Calculated properties

Formula	Space group	Functional	Interlayer spacing in the crystal [Å]	Closest atomic contact between neighboring layers [Å]
NiZr2Se6	C2/m	r²SCAN+rVV10	6.57	3.58
CuC3N7H4	#2	r²SCAN+rVV10	7.08	2.46
V2NbTe6	#12	r²SCAN+rVV10	6.57	3.65
HfSbS4	#12	r²SCAN+rVV10	5.88	3.58
CdCeBr6	#12	r²SCAN+rVV10	5.85	3.90
Nb3SeCl7	#156	r²SCAN+rVV10	6.24	3.42
Hg3RbBr7	#12	r²SCAN+rVV10	5.71	3.17
CeYO2I2	P4mm	r²SCAN+rVV10	9.19	4.25
WFeTe2	#156	r²SCAN+rVV10	6.92	3.93
Ba6PN2	C2/m	r²SCAN+rVV10	7.75	5.11
AuF2	#64	r²SCAN+rVV10	2.96	2.91
AgAs2Br	#156	r²SCAN+rVV10	8.13	3.43
CdAg2P2S6	#15	r²SCAN+rVV10	6.63	3.34
ZnMo6Te6	C2	r²SCAN+rVV10	8.13	3.96
TaSnSe4	#12	r²SCAN+rVV10	6.05	3.59
Pu(HF2)F3	C2/c	r²SCAN+rVV10	3.36	2.59
Ba2PtSi	R3m	r²SCAN+rVV10	8.92	5.21
ZnAs2F8	#15	r²SCAN+rVV10	5.30	2.79
SbAs2	#12	r²SCAN+rVV10	5.50	3.61
CuSbSe2	#6	r²SCAN+rVV10	3.70	3.23
In3SCl7	#156	r²SCAN+rVV10	5.91	3.62
InSbSe	#8	r²SCAN+rVV10	7.28	3.78
PdSr3	#63	r²SCAN+rVV10	7.01	4.33
CdPb2O2BrCl	#8	r²SCAN+rVV10	6.54	3.60